According to DFT-r2SCAN, Nb₅Mo₄Al (space group P4/mmm) has a field gradient Vzz (Al) of -0.86 ×10²¹ V/m², a field gradient's asymmetry (Al) of 0.00, a quadrupole coupling size (Al) of 3.05 MHz and a highest NQR line (Al) of 0.914 MHz.

At the DFT-r2SCAN level, AgMn2Se4 (space group P2/m) shows a field gradient Vzz (Ag) of 1.92 ×10²¹ V/m² and a field gradient's asymmetry (Ag) of 0.99.